First-principles data

| compound | space group | case | method | result |
|---|---|---|---|---|
| KAg₂PSe₄ (100) surface | I-42m | 10.3-Å-thick slab | DFT-PBEsol | ionization potential 4.57 eV |
| CaMgSbI | R-3m | - | rMS-RPBEl | electron effective mass 0.38 m₀ |